First-principles data

TiSnPt2Se8 (Cm), sheet, 2 layers; rVV10; IP: 5.44 eV
MgNi<sub>3</sub>(0001) (No. 194), 8.2 Å thin film; EAM (force field); specific surface energy: 1.16 J m-2
Ti<sub>4</sub>MoC<sub>4</sub>N (No. 166), Mo-site Ru, 1 of 4 replaced; DFT-r2SCAN; length of lattice vector a: 3.043 Å; unit cell dimension c: 37.45 Å; average nearest-neighbor distance at the 6-coordinate dopant site: 2.177 Å; change in average atomic volume: -0.096 %
Rh<sub>3</sub>Sn(111) (No. 221), 9.0 Å thin film; SCAN+rVV10; specific surface energy: 1.63 J m-2